Computed values

According to HSE06+D3(BJ), the neutral As self-interstitial (Asᵢ) in monoclinic As₄Te₃ [C2/m] (42-atom supercell, As-rich conditions) (remark: doubtful: it includes the strain energy of another functional's geometry) has an E_form of 1.75 eV.
At the v2-sregTM level, the tetragonal AlMg₄Pt₅ (101) surface [P4/mmm] (thickness t = 8.6 Å) shows a WF of 4.12 eV.
According to SevenNet-l3i5 (machine-learned potential), monoclinic Ba₂O₇Si₂Zn [C2/c] has a formation energy of -2.75 eV/atom.
At the HSE level, the cubic B₁₂Zr (001) surface [Fm3̄m] (thickness t = 11.0 Å) (remark: doubtful: it includes the strain energy of another functional's geometry) shows an E_surf of 4.18 J m-2.